DFT results

compound, symmetry, system, functional, remark, result
Ba2CaC6O6N6, No. 148, V_Ca, r²SCAN with HSE06 band edges, further charges may be stable, (-2/-1) level relative to the valence band maximum 1.76 eV; (-2/-1) level's depth below the conduction band minimum 4.27 eV
Bi3AsS6, No. 36, "(130) slab, terminated by 2 S over Bi, from the bulk band edges", HSE06, -, E_vac − E_VBM 5.67 eV
CuPt-ordered InAs0.5P0.5, -, "C_P, at the chemical potential limit most favorable to the defect", r²SCAN+rVV10 with HSE06 band edges, -, defect formation energy at the valence band maximum (q = 0) 2.80 eV; defect formation energy at the valence band maximum (q = -1) 2.83 eV
NH4V(NH3)O(PO4), No. 4, "(10-1) slab, terminated by HO over N", r²SCAN+U+rVV10, -, theoretical band gap energy at the crystal face 2.29 eV